First-principles data

Compound	Symmetry	System	Functional	Cell volume per atom [A^3/atom]
Ni<sub>5</sub>CoFe<sub>6</sub>	P4/mmm, #123	-	MACE-MPA-0 (machine-learned potential)	11
Mn<sub>2</sub>La<sub>2</sub>O<sub>3</sub>Se<sub>2</sub>	I4/mmm, #139	uniaxially strained by -2% along [100]	r²SCAN	18
Nb<sub>3</sub>Zr<sub>4</sub>N<sub>7</sub>	C2/m, #12	-	r²SCAN	12
In<sub>4</sub>O<sub>4</sub>SSe	Pmmm, #47	-1% biaxial strain parallel to (001)	GGA-PBEsol	17
Sn<sub>2</sub>CoAgO<sub>6</sub>	C222, #21	-	PBE+U	20
AlGa<sub>3</sub>As<sub>4</sub>	R3m, #160	uniaxially strained by +3% along [1-100]	PET-OMat-S (machine-learned potential)	24
BiKTe<sub>2</sub>	R-3m, #166	-0.8% biaxial strain parallel to (0001)	r²SCAN	37
HfTaNbC3	P3m1	-	MACE-MPA-0 (machine-learned potential)	12